Computed values

According to HSE06, an O vacancy near the interface of m-HfO2(001) on a-SiO2 (site with 1 Hf and 1 Si neighbors in amorphous SiO2, 0.6 Å away from interface 2) (remark: one site in one model; this method missed its lab check) has an isotropic Si-29 hyperfine coupling of the atom with the most spin (charge state +1) of -935.5 MHz.
At the r2SCAN-D4/SMD//B3LYP-D4 with no outer waters and a literature proton hydration energy level, the aqueous acid–base equilibrium [Ta(C6H4O2)(OH)3(H2O)] ⇌ H⁺ + [TaO(C6H4O2)(OH)2(H2O)]⁻ (ligand, in any protonation state: catecholate) (remark: the same calculation in ωB97M-V/SMD missed its lab check; the method's mean absolute error on like measurements is 4.0 log units) shows a pKa at 25 °C of 5.7.